Simulation summary

Compound, Symmetry, Case, Functional, Result
tetragonal Br5K2STa, No. 107, -, r2SCAN, softest optical mode frequency at q = 0 (negative if unstable) -31.69 cm^-1; average high-frequency dielectric constant 3.580; isotropically averaged refractive index n(λ → ∞) 1.892
hexagonal BiFTe, No. 186, (0001) in-plane biaxial strain of +1%, PBEsol, softest optical mode frequency at q = 0 (negative if unstable) 11.56 cm^-1; average high-frequency dielectric constant 9.614; isotropically averaged refractive index n(λ → ∞) 3.101
tetragonal HfMn3Nb2, No. 123, -, PET-OMat-S (machine-learned potential), softest optical mode frequency at q = 0 (negative if unstable) 72.89 cm^-1
cubic HfIrNbTa, No. 216, -, PBEsol, softest optical mode frequency at q = 0 (negative if unstable) 145.3 cm^-1
rhombohedral CdS3Te2Zn4, No. 160, "+1.5% (11-20) biaxial strain, out-of-plane dimension fixed", PBEsol, softest optical mode frequency at q = 0 (negative if unstable) 29.12 cm^-1
pyrite-type cadmium peroxide, -, (110) in-plane biaxial strain of -2.4%, r2SCAN, softest optical mode frequency at q = 0 (negative if unstable) 74.88 cm^-1; average high-frequency dielectric constant 3.895; isotropically averaged refractive index n(λ → ∞) 1.974
orthorhombic scandium monogermanide, No. 63, (001) in-plane biaxial strain of -0.8%, PBEsol, softest optical mode frequency at q = 0 (negative if unstable) 116.4 cm^-1
tetragonal Be2SSe, No. 122, under uniaxial strain of +0.8% in the [100] direction, r2SCAN, "softest optical mode frequency at q = 0 (negative if unstable) 165.9 cm^-1; mean phonon thermal conductivity κ_ph at a temperature of 300 K 54.57 W/m-K; lattice thermal conductivity perpendicular to the c axis at 300 K 52.73 W/m-K; lattice thermal conductivity parallel to c (300 K) 58.24 W/m-K; isotopically pure lattice thermal conductivity κ_pure at 300 K, averaged over x, y and z 64.81 W/m-K"
rhombohedral As7NSi4, No. 146, -, r2SCAN, softest optical mode frequency at q = 0 (negative if unstable) 99.30 cm^-1
cubic Al3Ru, No. 223, -, SOGGA11, softest optical mode frequency at q = 0 (negative if unstable) 111.7 cm^-1
tetragonal BaS4W, No. 141, -, HSE06, softest optical mode frequency at q = 0 (negative if unstable) -27.78 cm^-1
orthorhombic Pt5Zn, No. 65, -, HSE06, softest optical mode frequency at q = 0 (negative if unstable) 92.23 cm^-1
InAl3P2As2, Amm2, -, r2SCAN, "softest optical mode frequency at q = 0 (negative if unstable) 59.47 cm^-1; mean phonon thermal conductivity κ_ph at a temperature of 300 K 28.89 W/m-K; isotopically pure lattice thermal conductivity κ_pure at 300 K, averaged over x, y and z 28.94 W/m-K"
trigonal Ag2P4Sn2Sr3, No. 164, constrained to the Sr3Ag2Zn2P4 lattice, PET-OMat-S (machine-learned potential), softest optical mode frequency at q = 0 (negative if unstable) 36.64 cm^-1
tetragonal InTi3Zn2, No. 123, -, MACE-MPA-0 (machine-learned potential), softest optical mode frequency at q = 0 (negative if unstable) 83.33 cm^-1
trigonal Ga5InP5Sb, No. 156, constrained to the InGa5As5Sb lattice, PBEsol, softest optical mode frequency at q = 0 (negative if unstable) 37.28 cm^-1
PbZn3SSe3, Pmm2, -, PET-OMat-S (machine-learned potential), softest optical mode frequency at q = 0 (negative if unstable) 24.19 cm^-1
rhombohedral Al4As4SZn, No. 160, -, r²SCAN+D3(BJ)-ATM, softest optical mode frequency at q = 0 (negative if unstable) 53.07 cm^-1; average high-frequency dielectric constant 7.615; isotropically averaged refractive index n(λ → ∞) 2.760
SrCaPtAu, F-43m, -, PBEsol, softest optical mode frequency at q = 0 (negative if unstable) 50.50 cm^-1; electron-phonon mass enhancement parameter λ 0.349; electron MFP at 300 K 9.842 nm
hexagonal GePd2, No. 189, shear strain of +5.4% between the [0001] and [11-20] directions, r2SCAN, softest optical mode frequency at q = 0 (negative if unstable) 53.78 cm^-1
cubic AlLaMgY, No. 216, -, LDA, softest optical mode frequency at q = 0 (negative if unstable) 142.8 cm^-1
cubic In2PdRh, No. 225, -, PET-OMAD-S (machine-learned potential), softest optical mode frequency at q = 0 (negative if unstable) 104.0 cm^-1
B2 AuMg, Pm-3m, "+2.25% biaxial strain in the (001) plane, other dimensions held", MACE-MPA-0 (machine-learned potential), softest optical mode frequency at q = 0 (negative if unstable) 162.5 cm^-1
orthorhombic V5Zn, No. 65, constrained to the V5Au lattice, HSE06, softest optical mode frequency at q = 0 (negative if unstable) 131.2 cm^-1
hexagonal CuSnY, No. 186, -, HSE06, softest optical mode frequency at q = 0 (negative if unstable) 100.5 cm^-1
tetragonal Ir5Ni, No. 123, (110) in-plane biaxial strain of +1%, SevenNet-0 (machine-learned potential), softest optical mode frequency at q = 0 (negative if unstable) 30.55 cm^-1
tetragonal Cu8Ga, No. 139, -, r2SCAN, softest optical mode frequency at q = 0 (negative if unstable) 138.0 cm^-1
rhombohedral Al6AsBP6, No. 160, -, PBEsol, softest optical mode frequency at q = 0 (negative if unstable) 49.36 cm^-1
cubic vanadium trialuminide, No. 221, under 12 GPa pressure, PBEsol, softest optical mode frequency at q = 0 (negative if unstable) 284.4 cm^-1
trigonal CuSe2Y, No. 156, -, r2SCAN, softest optical mode frequency at q = 0 (negative if unstable) 79.21 cm^-1
monoclinic Hg4MgSe4Te2Zn, No. 8, under 8 GPa pressure, r2SCAN, softest optical mode frequency at q = 0 (negative if unstable) 18.69 cm^-1
rhombohedral AlCTi2, No. 166, "-1.5% (11-20) biaxial strain, out-of-plane dimension fixed", r2SCAN, softest optical mode frequency at q = 0 (negative if unstable) 192.7 cm^-1